Q: What does ωB97X-D3(BJ) give for the transition state of the gas-phase ligand exchange TaH3Cp2 + AlCl3 → TaH2Cp2Cl + AlHCl2 (singlet path)?
A: The length of the breaking Ta–H bond is 2.35 Å, the breaking-bond Ta-H MBO is 0.32, the length of the breaking Al–Cl bond is 2.15 Å, the breaking-bond Al-Cl MBO is 0.93, the forming Ta–Cl bond length is 3.24 Å and the Mayer bond order of the developing tantalum–chlorine bond is 0.27.